Relaxed structures from a DFT study of Pt on Si's site next to interstitial H in Si (Fd-3m)

They can include metastable forms and reference structures, such as a clean host or a free molecule. Learned potentials proposed many of the starting structures, and made any amorphous part.

A periodic cell (HPtSi255, charge +1), relaxed in DD-r2SCAN (8.5% exact exchange):
257
Lattice="-10.8755 10.8755 10.8755 10.8755 -10.8755 10.8755 10.8755 10.8755 -10.8755" pbc="T T T"
Si 9.553 9.53 -9.499
Si 8.165 10.875 -8.156
Si 10.898 8.17 -8.115
Si 9.545 6.797 -6.762
Si 14.927 6.794 -6.771
Si 6.806 9.516 -6.797
Si 10.898 10.835 -5.45
Si 5.441 5.441 -5.443
Si 16.305 5.433 -5.424
Si 13.499 8.1 -5.381
Si 8.157 8.152 -5.433
Si 5.444 10.875 -5.439
Si 6.797 6.793 -4.074
Si 4.081 9.52 -4.082
Si 9.545 9.481 -4.078
Si 6.813 12.229 -4.087
Si 4.083 14.947 -4.081
Si 12.231 6.725 -4.006
Si 10.875 2.707 -2.708
Si 8.158 5.435 -2.716
Si 13.605 5.391 -2.672
Si 10.882 8.134 -2.692
Si 5.441 8.162 -2.722
Si 8.175 10.876 -2.727
Si 5.447 13.591 -2.723
Si 9.51 1.352 -1.352
Si 14.956 1.354 -1.353
Si 6.795 4.078 -1.359
Si 4.078 6.806 -1.366
Si 6.809 9.513 -1.367
Si 4.083 12.233 -1.365
Si 1.364 14.959 -1.353
Si 4.078 17.666 -1.366
Si 12.231 4.05 -1.331
Si 9.51 6.786 -1.342
Si 14.955 6.787 -1.345
Si 12.235 9.51 -1.346
Si 2.747 2.818 -0.099
Si 5.421 0.016 0.001
Si 10.872 -0.005 0.006
Si 16.318 -0.003 0.005
Si 8.152 2.718 0.001
Si 13.597 2.701 0.018
Si 10.875 5.428 0.012
Si 5.446 5.453 -0.006
Si 2.719 8.163 -0.005
Si 8.16 8.16 0.006
Si 13.596 8.151 0.01
Si 5.445 10.877 -0.006
Si 2.721 13.591 -0.002
Si -0.004 16.322 0.013
Si 5.433 16.311 0.001
Si 2.707 19.029 -0.019
Si 1.376 1.497 1.222
Si 4.08 4.102 1.347
Si 9.509 -1.362 1.362
Si 14.957 -1.36 1.362
Si 12.232 1.35 1.369
Si 6.791 1.357 1.362
Si 17.679 1.36 1.359
Si 9.51 4.071 1.367
Si 14.956 4.072 1.365
Si 1.359 6.806 1.355
Si 6.798 6.804 1.362
Si 12.235 6.791 1.366
Si 4.082 9.517 1.355
Si 9.518 9.517 1.364
Si 1.36 12.231 1.355
Si 6.799 12.233 1.358
Si 4.079 14.947 1.359
Si -1.353 14.952 1.365
Si 1.386 17.68 1.382
Si 2.701 0.155 2.564
Si 5.406 -2.718 2.742
Si 16.319 -2.717 2.72
Si 8.149 -0.003 2.722
Si 13.596 -0.002 2.721
Si 0.013 2.738 2.699
Si 5.421 2.719 2.703
Si 10.872 2.713 2.724
Si 16.318 2.715 2.722
Si -2.716 5.444 2.719
Si 8.148 5.433 2.718
Si 13.595 5.432 2.723
Si 2.72 5.451 2.715
Si -0.001 8.16 2.718
Si 5.437 8.16 2.72
Si 10.874 8.152 2.721
Si -2.719 10.874 2.719
Si 2.72 10.875 2.716
Si 8.157 10.876 2.721
Si 0.004 13.587 2.719
Si 5.437 13.59 2.719
Si -2.7 16.322 2.719
Si 2.725 16.3 2.733
H 0.956 -0.207 2.929
Pt 1.503 -1.315 4.035
Si 9.508 -4.076 4.076
Si 14.956 -4.075 4.075
Si 6.785 -1.36 4.079
Si 12.232 -1.354 4.073
Si -1.323 1.343 4.065
Si 4.053 1.366 4.097
Si 9.509 1.358 4.081
Si 14.957 1.357 4.079
Si -4.067 4.072 4.073
Si 1.357 4.094 4.072
Si 6.783 4.074 4.082
Si 12.234 4.074 4.08
Si -1.359 6.802 4.079
Si 4.078 6.803 4.081
Si 9.511 6.792 4.08
Si -4.078 9.515 4.078
Si 1.36 9.517 4.08
Si 6.797 9.517 4.079
Si -1.357 12.23 4.077
Si 4.078 12.23 4.079
Si 1.359 14.941 4.085
Si -4.067 14.961 4.082
Si 6.788 14.955 4.077
Si 10.872 -5.432 5.432
Si 8.147 -2.719 5.438
Si 13.597 -2.705 5.424
Si 5.406 -0.022 5.437
Si 10.871 0.002 5.439
Si -2.699 2.713 5.434
Si 2.707 2.738 5.441
Si 8.143 2.712 5.438
Si 13.595 2.716 5.438
Si -5.431 5.431 5.438
Si 0.002 5.446 5.439
Si 5.435 5.441 5.44
Si 10.871 5.432 5.437
Si -2.72 8.158 5.439
Si 2.72 8.159 5.443
Si 8.155 8.155 5.436
Si 13.595 8.152 5.435
Si -0.002 10.874 5.442
Si 5.438 10.874 5.439
Si -2.716 13.589 5.435
Si 2.721 13.585 5.444
Si 0.007 16.287 5.461
Si 6.794 -4.082 6.801
Si 12.23 -4.054 6.774
Si 4.051 -1.386 6.8
Si 9.508 -1.356 6.795
Si 1.386 1.337 6.79
Si 6.776 1.352 6.791
Si 12.234 1.363 6.8
Si -1.352 4.077 6.793
Si 4.078 4.085 6.804
Si 9.509 4.075 6.797
Si -4.076 6.794 6.796
Si 1.359 6.802 6.803
Si 6.799 6.798 6.801
Si 12.235 6.792 6.792
Si -1.365 9.514 6.803
Si 4.083 9.517 6.804
Si 9.516 9.515 6.793
Si -4.077 12.232 6.79
Si 1.359 12.228 6.803
Si 6.797 12.233 6.796
Si -1.365 14.937 6.809
Si 4.079 14.939 6.808
Si 13.598 -5.4 8.119
Si -0.004 2.707 8.148
Si 10.877 8.155 8.148
Si -5.429 13.601 8.141
Si 8.157 -5.438 8.158
Si 5.43 -2.733 8.161
Si 10.872 -2.713 8.151
Si 2.725 -0.014 8.17
Si 8.144 0 8.152
Si 13.595 0.001 8.154
Si 5.433 2.718 8.159
Si 10.87 2.723 8.161
Si -2.718 5.436 8.157
Si 2.719 5.443 8.162
Si 8.157 5.437 8.159
Si 13.594 5.433 8.152
Si -5.441 8.154 8.154
Si -0.004 8.158 8.163
Si 5.445 8.157 8.164
Si -2.728 10.876 8.162
Si 2.72 10.872 8.163
Si 8.159 10.876 8.151
Si 5.442 13.585 8.163
Si 6.797 -6.798 9.517
Si 12.225 -6.738 9.458
Si 9.511 -4.07 9.511
Si 6.788 -1.358 9.515
Si 12.233 -1.357 9.511
Si -1.353 1.354 9.518
Si 4.079 1.36 9.523
Si 9.51 1.359 9.513
Si -4.077 4.077 9.515
Si 1.364 4.072 9.511
Si 6.798 4.079 9.518
Si -1.366 6.798 9.52
Si 4.083 6.8 9.523
Si 9.523 6.801 9.517
Si -4.092 9.513 9.521
Si 1.358 9.515 9.521
Si 6.809 9.521 9.522
Si -6.795 12.247 9.492
Si 10.888 -10.856 10.856
Si 8.159 -8.155 10.874
Si 5.442 -5.444 10.885
Si 10.875 -5.424 10.867
Si 8.151 -2.717 10.873
Si 0.004 0 10.883
Si 5.437 0 10.88
Si 10.872 -0.001 10.871
Si -2.719 2.719 10.875
Si 2.721 2.722 10.879
Si 8.157 2.72 10.876
Si -0.005 5.434 10.872
Si 5.447 5.442 10.88
Si -2.732 8.157 10.882
Si 2.719 8.157 10.879
Si 8.176 8.161 10.882
Si 9.513 -6.785 12.227
Si 6.797 -4.076 12.237
Si 4.078 -1.359 12.24
Si 9.514 -1.358 12.232
Si 1.36 1.365 12.239
Si 6.799 1.361 12.237
Si -1.365 4.081 12.236
Si 4.083 4.084 12.237
Si -4.1 6.803 12.242
Si 1.358 6.795 12.232
Si 6.813 6.806 12.241
Si -6.823 9.497 12.229
Si 5.438 -2.72 13.596
Si 2.72 0.003 13.595
Si -0.004 2.724 13.595
Si 5.445 2.725 13.593
Si -2.731 5.443 13.595
Si 2.719 5.441 13.593
Si -0.005 8.155 13.593
Si 4.082 -4.085 14.953
Si 1.36 -1.361 14.953
Si -1.362 1.363 14.953
Si 4.082 1.365 14.953
Si 1.358 4.083 14.951
Si -0.001 0.001 16.31
Si 5.437 -0.001 16.31
Si -2.724 2.722 16.311
Si 2.719 2.724 16.308
Si 4.078 -1.362 17.667
Si 1.359 1.364 17.664
Si -1.364 4.083 17.665
Si 4.078 4.085 17.664
Si 2.72 0.004 19.019
Si -0.001 2.727 19.018
Si 1.357 -1.353 20.376
Si -1.362 1.368 20.38

A periodic cell (HPtSi255, net moment 1 μB), relaxed in DD-r2SCAN (8.5% exact exchange):
257
Lattice="-10.8755 10.8755 10.8755 10.8755 -10.8755 10.8755 10.8755 10.8755 -10.8755" pbc="T T T"
Si 9.514 6.798 -6.799
Si 14.951 6.798 -6.798
Si 6.797 9.521 -6.796
Si 12.233 9.513 -6.795
Si 10.874 5.44 -5.439
Si 16.308 5.437 -5.438
Si 8.156 8.159 -5.44
Si 4.078 4.075 -4.073
Si 9.516 4.08 -4.08
Si 14.951 4.08 -4.078
Si 6.801 6.8 -4.076
Si 12.233 6.8 -4.08
Si 9.516 9.516 -4.078
Si 6.798 12.237 -4.08
Si 4.079 14.955 -4.08
Si 4.12 9.532 -4.046
Si 5.441 2.716 -2.718
Si 10.875 2.721 -2.72
Si 16.316 2.722 -2.723
Si 2.728 5.398 -2.675
Si 8.158 5.437 -2.718
Si 13.593 5.443 -2.723
Si 5.46 8.151 -2.695
Si 10.876 8.159 -2.719
Si 2.728 10.874 -2.71
Si 8.156 10.875 -2.72
Si 5.438 13.595 -2.72
Si 4.075 1.359 -1.359
Si 9.517 1.361 -1.361
Si 14.958 1.365 -1.364
Si 6.798 4.079 -1.359
Si 12.236 4.085 -1.366
Si 9.517 6.799 -1.359
Si 1.361 9.514 -1.357
Si 4.081 12.239 -1.354
Si 4.072 17.672 -1.364
Si 1.355 4.055 -1.334
Si 4.083 6.793 -1.35
Si 6.811 9.518 -1.344
Si 10.885 0.012 0
Si 16.31 0.007 0.003
Si 2.719 2.704 0.016
Si 8.158 2.719 0
Si 13.599 2.731 -0.013
Si 0 5.437 0.005
Si 5.443 5.436 0.008
Si 10.877 5.439 -0.002
Si 2.721 8.155 0.003
Si 8.166 8.155 0.011
Si 0.002 10.874 0
Si 5.439 10.875 0.004
Si 2.717 13.594 0.001
Si 8.155 13.591 -0.003
Si 5.43 16.311 -0.005
Si 2.716 19.031 -0.002
Si 12.263 1.369 1.349
Si 4.075 -1.36 1.359
Si 20.39 -1.359 1.357
Si 14.936 -1.323 1.377
Si 1.357 1.35 1.369
Si 6.791 1.363 1.356
Si 17.677 1.365 1.355
Si -1.36 4.08 1.362
Si 4.077 4.078 1.363
Si 9.518 4.079 1.358
Si 14.959 4.082 1.354
Si 1.36 6.798 1.362
Si 6.801 6.796 1.366
Si 12.236 6.798 1.359
Si -1.36 9.518 1.36
Si 4.079 9.515 1.362
Si 9.522 9.518 1.365
Si 1.357 12.235 1.36
Si 6.797 12.235 1.362
Si 4.074 14.953 1.36
Si 1.358 17.668 1.354
Si 16.299 -2.698 2.718
Si 2.718 -0.005 2.725
Si 8.147 -0.001 2.709
Si 19.031 0.002 2.717
Si 0 2.719 2.721
Si 5.436 2.718 2.721
Si 10.891 2.719 2.702
Si 16.326 2.732 2.714
Si -2.715 5.443 2.72
Si 2.719 5.438 2.721
Si 8.161 5.435 2.721
Si 13.598 5.437 2.715
Si -0.001 8.158 2.719
Si 5.439 8.156 2.722
Si 10.878 8.156 2.721
Si 2.713 10.87 2.719
Si 8.157 10.876 2.721
Si -0.003 13.596 2.719
Si 5.421 13.58 2.718
Si 2.716 16.313 2.719
Si -0.002 19.03 2.715
Si 13.542 0.004 2.771
Si 9.549 1.334 4.049
Si 14.964 1.369 4.05
Si 14.936 -4.047 4.081
Pt 12.236 -1.487 4.077
Si 6.795 -1.362 4.076
Si -1.36 1.36 4.079
Si 4.077 1.359 4.081
Si -4.072 4.085 4.077
Si 1.359 4.079 4.08
Si 6.809 4.066 4.078
Si 12.238 4.077 4.075
Si -1.358 6.8 4.079
Si 4.083 6.793 4.08
Si 9.517 6.797 4.08
Si -4.079 9.518 4.078
Si 1.357 9.513 4.08
Si 6.798 9.516 4.08
Si -1.364 12.239 4.078
Si 4.068 12.226 4.08
Si 6.771 14.93 4.082
Si 1.357 14.954 4.078
H 11.388 -2.563 4.925
Si 10.88 -5.423 5.433
Si 16.301 -5.423 5.446
Si 2.718 -2.718 5.438
Si 8.153 -2.729 5.428
Si -0.001 0.002 5.44
Si 5.437 -0.002 5.436
Si 10.906 -0.048 5.405
Si 16.313 0.012 5.428
Si -2.718 2.721 5.438
Si 2.719 2.721 5.441
Si 8.177 2.697 5.433
Si 13.611 2.719 5.422
Si -5.436 5.439 5.436
Si 0.001 5.44 5.439
Si 5.445 5.43 5.44
Si 10.879 5.435 5.434
Si -2.719 8.159 5.437
Si 2.722 8.155 5.44
Si 8.157 8.156 5.439
Si 13.592 8.156 5.435
Si -0.002 10.878 5.439
Si 5.438 10.876 5.439
Si -2.725 13.601 5.439
Si 2.716 13.594 5.438
Si 13.619 -2.725 5.552
Si 9.521 -6.788 6.792
Si 6.795 -4.078 6.796
Si 12.265 -4.117 6.846
Si 4.077 -1.357 6.798
Si 9.532 -1.372 6.781
Si 12.264 1.333 6.763
Si 1.359 1.364 6.801
Si 6.805 1.352 6.792
Si -1.358 4.08 6.797
Si 4.08 4.079 6.801
Si 9.523 4.069 6.79
Si -4.079 6.799 6.796
Si 1.361 6.798 6.799
Si 6.798 6.795 6.799
Si 12.232 6.797 6.796
Si -1.36 9.516 6.797
Si 4.08 9.516 6.799
Si 9.515 9.517 6.798
Si -4.077 12.234 6.797
Si 1.359 12.235 6.798
Si 6.8 12.236 6.797
Si 10.88 2.696 8.135
Si -5.449 8.155 8.147
Si 10.874 -8.155 8.155
Si 8.158 -5.435 8.155
Si 5.436 -2.719 8.155
Si 10.885 -2.729 8.16
Si 2.719 0.003 8.159
Si 8.163 -0.009 8.15
Si -0.001 2.726 8.163
Si 5.443 2.717 8.154
Si -2.72 5.438 8.155
Si 2.72 5.442 8.163
Si 8.16 5.431 8.153
Si 13.591 5.435 8.152
Si 0.002 8.159 8.157
Si 5.437 8.156 8.161
Si 10.873 8.156 8.156
Si -2.719 10.875 8.157
Si 2.721 10.877 8.157
Si 8.154 10.875 8.159
Si 9.516 -9.515 9.513
Si 6.799 -6.795 9.514
Si 4.078 -4.076 9.514
Si 9.517 -4.078 9.518
Si 1.36 -1.358 9.517
Si 6.799 -1.363 9.514
Si -1.359 1.358 9.515
Si 4.08 1.364 9.516
Si 9.52 1.352 9.507
Si -4.079 4.079 9.515
Si 1.358 4.089 9.526
Si 6.797 4.08 9.516
Si 12.235 4.065 9.504
Si -1.362 6.8 9.513
Si 4.072 6.806 9.526
Si 9.514 6.795 9.515
Si -4.095 9.518 9.502
Si 1.358 9.521 9.516
Si 6.793 9.518 9.52
Si 10.874 -10.875 10.875
Si 8.16 -8.154 10.873
Si 5.44 -5.433 10.872
Si 2.719 -2.718 10.875
Si 8.158 -2.719 10.877
Si 0.001 0.002 10.876
Si 5.44 0.002 10.873
Si 2.72 2.726 10.879
Si 8.159 2.717 10.869
Si 5.435 5.444 10.878
Si 10.873 5.43 10.867
Si -0.009 5.453 10.889
Si -2.743 8.151 10.853
Si 2.719 8.178 10.89
Si 8.152 8.156 10.876
Si -5.442 10.875 10.873
Si 6.798 -4.076 12.235
Si 4.08 -1.358 12.233
Si 1.36 1.362 12.234
Si 6.796 1.364 12.233
Si -1.365 4.075 12.235
Si 4.072 4.092 12.241
Si 9.512 4.078 12.233
Si -4.089 6.793 12.23
Si 6.787 6.806 12.241
Si -1.392 9.532 12.193
Si 1.357 6.829 12.254
Si 5.438 -2.718 13.594
Si 2.72 0.002 13.593
Si 8.154 0.003 13.594
Si 0 2.721 13.594
Si 5.434 2.726 13.593
Si -2.763 5.398 13.585
Si 8.15 5.442 13.593
Si 2.708 5.454 13.605
Si -5.442 8.155 13.592
Si -0.115 8.151 13.571
Si -1.409 6.758 14.924
Si 4.078 -4.078 14.952
Si 1.36 -1.358 14.953
Si -1.359 1.361 14.954
Si 4.078 1.362 14.952
Si 1.356 4.082 14.957
Si 6.787 4.089 14.955
Si -0.001 0.001 16.313
Si 5.437 0.002 16.312
Si -2.717 2.72 16.314
Si 2.719 2.721 16.313
Si 4.072 -1.357 17.667
Si 1.359 1.361 17.672
Si 2.716 0 19.031
Si 1.357 -1.359 20.39

A periodic cell (HPtSi255, charge -1), relaxed in DD-r2SCAN (8.5% exact exchange):
257
Lattice="-10.8755 10.8755 10.8755 10.8755 -10.8755 10.8755 10.8755 10.8755 -10.8755" pbc="T T T"
Si 9.514 9.521 -9.511
Si 10.881 8.165 -8.154
Si 9.525 6.809 -6.795
Si 8.153 8.158 -5.438
Si 13.596 8.151 -5.438
Si 8.138 13.61 -5.44
Si 14.958 4.075 -4.077
Si 6.791 6.797 -4.08
Si 12.233 6.793 -4.079
Si 9.513 9.516 -4.08
Si 6.791 12.236 -4.081
Si 4.072 14.954 -4.071
Si 10.874 2.723 -2.717
Si 8.152 5.436 -2.723
Si 13.596 5.438 -2.718
Si 5.433 8.158 -2.722
Si 10.874 8.156 -2.721
Si 2.716 10.875 -2.717
Si 8.151 10.878 -2.725
Si 5.436 13.593 -2.718
Si 2.721 16.262 -2.659
Si 4.076 1.358 -1.353
Si 14.955 1.365 -1.36
Si 6.792 4.075 -1.364
Si 12.23 4.086 -1.356
Si 4.076 6.794 -1.362
Si 9.51 6.795 -1.365
Si 1.356 9.514 -1.358
Si 6.794 9.514 -1.366
Si 4.078 12.231 -1.355
Si 9.513 12.235 -1.368
Si 6.796 14.952 -1.357
Si 1.359 20.386 -1.353
Si 1.358 14.919 -1.319
Si 4.082 17.664 -1.343
Si 0 -0.001 0.003
Si 5.439 0.002 0.008
Si 10.871 0.003 -0.003
Si 16.314 0.003 -0.002
Si 2.719 2.72 0.004
Si 8.155 2.72 -0.001
Si 13.594 2.729 0.001
Si 5.438 5.438 -0.001
Si 16.302 5.444 0.002
Si 10.874 5.452 0.006
Si 2.718 8.155 -0.001
Si 8.155 8.16 -0.01
Si 13.58 8.165 0.011
Si 5.441 10.873 0
Si 10.866 10.877 -0.009
Si 2.72 13.569 0.027
Si -0.001 16.305 0.014
Si 5.44 16.307 0.012
Si 2.719 19.029 0.007
Si 4.078 -1.36 1.364
Si 9.525 -1.358 1.369
Si 14.952 -1.357 1.357
Si 1.354 1.363 1.362
Si 6.797 1.362 1.363
Si 12.232 1.364 1.355
Si 17.667 1.368 1.36
Si 4.078 4.081 1.361
Si 9.512 4.083 1.356
Si 14.937 4.098 1.37
Si 1.355 6.796 1.357
Si 6.803 6.795 1.354
Si 12.197 6.836 1.381
Si 4.081 9.513 1.36
Si 9.532 9.486 1.354
Si 1.355 12.218 1.375
Si 6.806 12.227 1.362
Si 4.082 14.944 1.371
Si -1.361 14.951 1.367
Si 1.361 17.671 1.367
Si 5.438 -2.721 2.722
Si 10.88 -2.72 2.724
Si 16.306 -2.717 2.722
Si 2.718 0.004 2.72
Si 8.158 0.002 2.722
Si 13.592 0.004 2.715
Si 19.026 0.006 2.72
Si -0.009 2.726 2.719
Si 5.437 2.721 2.722
Si 10.875 2.725 2.717
Si 16.303 2.732 2.718
Si 2.718 5.441 2.719
Si 8.16 5.44 2.723
Si 13.568 5.468 2.723
Si -0.007 8.157 2.717
Si 5.446 8.156 2.716
Si 2.721 10.867 2.725
Si 8.175 10.857 2.703
Si -0.005 13.588 2.726
Si 5.447 13.585 2.723
Si -2.705 16.332 2.721
Si 2.72 16.308 2.724
Si 10.916 8.249 2.794
Si 9.535 6.813 4.047
Si 9.518 -4.082 4.081
Si 14.948 -4.08 4.079
Si 1.363 -1.354 4.081
Si 6.798 -1.36 4.08
Si 12.238 -1.358 4.079
Si 17.668 -1.357 4.079
Si -1.371 1.37 4.08
Si 4.077 1.362 4.078
Si 9.518 1.363 4.077
Si 14.949 1.365 4.076
Si 1.355 4.083 4.077
Si 6.798 4.08 4.074
Si 12.227 4.088 4.082
Si 17.644 4.103 4.084
Si -1.372 6.801 4.076
Si 4.08 6.802 4.075
Si 14.868 6.859 4.11
Si 1.354 9.517 4.077
Si 6.811 9.512 4.076
Si -1.371 12.23 4.08
Si 4.082 12.23 4.082
Si 9.587 12.159 4.064
Si 1.358 14.949 4.081
Si -4.056 14.981 4.078
Si 4.086 17.662 4.081
Si 16.309 -5.439 5.438
Si 8.157 -2.722 5.438
Si 13.59 -2.72 5.44
Si -0.006 0.005 5.437
Si 5.435 -0.002 5.437
Si 10.877 0.002 5.436
Si 16.306 0.003 5.435
Si 2.715 2.722 5.435
Si 8.155 2.718 5.436
Si 13.589 2.724 5.436
Si -0.008 5.444 5.433
Si 5.439 5.44 5.434
Si 10.861 5.442 5.44
Si 16.27 5.475 5.442
Si 8.166 8.138 5.43
Si -2.735 8.161 5.435
Si 2.72 8.167 5.43
Si 10.961 10.758 5.421
Si -0.007 10.875 5.439
Si 5.448 10.871 5.434
Si -2.733 13.588 5.439
Si 2.72 13.591 5.439
Si -0.004 16.309 5.439
Si 13.488 8.138 5.604
Si 6.799 -4.083 6.799
Si 12.23 -4.082 6.799
Si 4.077 -1.362 6.796
Si 9.518 -1.36 6.794
Si 14.949 -1.359 6.796
Si 1.357 1.362 6.794
Si 6.797 1.359 6.791
Si 12.235 1.361 6.797
Si -1.364 4.081 6.793
Si 4.077 4.085 6.789
Si 9.513 4.077 6.797
Si -4.086 6.8 6.804
Si 1.354 6.816 6.78
Si 6.798 6.798 6.795
Si -6.789 9.466 6.844
Si -1.371 9.517 6.796
Si 4.081 9.522 6.795
Si 9.537 9.485 6.789
Si -4.111 12.219 6.781
Si 1.356 12.236 6.798
Si 6.815 12.225 6.791
Si -1.368 14.947 6.795
Si 12.217 6.711 6.886
Si -0.003 2.725 8.15
Si 5.439 2.723 8.146
Si 2.719 5.467 8.128
Si 8.174 10.863 8.148
Si 8.16 -5.449 8.152
Si 13.594 -5.443 8.153
Si 5.436 -2.721 8.158
Si 10.87 -2.722 8.159
Si 2.717 0.001 8.152
Si 8.158 0 8.151
Si 10.876 2.718 8.159
Si -2.723 5.437 8.155
Si 8.155 5.437 8.159
Si 10.868 8.132 8.185
Si -5.41 8.153 8.2
Si -0.006 8.161 8.154
Si 5.441 8.162 8.153
Si -8.145 10.864 8.167
Si -2.733 10.878 8.151
Si 2.719 10.879 8.156
Si -5.446 13.59 8.154
Si 5.449 13.589 8.151
Si 6.793 -6.795 9.518
Si 12.235 -6.803 9.513
Si 4.067 -4.068 9.523
Si 9.506 -4.081 9.519
Si 1.355 -1.356 9.512
Si 6.797 -1.354 9.509
Si 4.08 1.37 9.501
Si 9.517 1.358 9.513
Si 1.359 4.118 9.475
Si 6.795 4.08 9.514
Si -1.363 6.799 9.517
Si 4.078 6.808 9.507
Si 9.505 6.789 9.538
Si -4.06 9.518 9.542
Si 1.356 9.519 9.514
Si 6.803 9.519 9.514
Si -1.368 12.236 9.51
Si 2.724 2.776 10.814
Si 8.157 -8.158 10.87
Si 10.871 -5.441 10.873
Si 8.138 -2.72 10.88
Si 5.437 0.009 10.865
Si 10.87 -0.004 10.878
Si -2.718 2.716 10.874
Si 8.16 2.72 10.871
Si -0.001 5.439 10.871
Si 5.438 5.45 10.868
Si -2.707 8.157 10.892
Si 2.716 8.16 10.873
Si 8.151 8.159 10.886
Si 1.363 1.431 12.135
Si 9.503 -6.791 12.236
Si 6.76 -4.06 12.25
Si 9.505 -1.361 12.235
Si 4.052 -1.32 12.224
Si 6.798 1.369 12.227
Si -1.358 4.074 12.236
Si 4.083 4.092 12.22
Si -4.075 6.794 12.243
Si 1.359 6.797 12.233
Si 6.793 6.803 12.239
Si 2.692 0.133 13.493
Si 8.135 -5.426 13.592
Si 5.384 -2.692 13.607
Si 8.142 -0.001 13.593
Si 0.012 2.708 13.577
Si 5.476 2.766 13.583
Si -2.714 5.433 13.596
Si 2.718 5.436 13.59
Pt 1.557 -1.325 14.945
Si 4.098 1.399 14.874
Si 1.362 4.069 14.948
Si 6.774 -1.354 14.956
Si -4.052 4.052 14.957
H 2.633 -0.456 15.763
Si 5.384 -0.01 16.295
Si -2.672 2.673 16.299
Si 2.728 2.699 16.29
Si -5.422 5.421 16.313
Si 0.004 5.43 16.309
Si 1.369 1.321 17.652
Si -1.349 4.061 17.668
Si 4.069 4.067 17.663
Si 0.015 2.701 19.02
Si -1.354 1.355 20.386
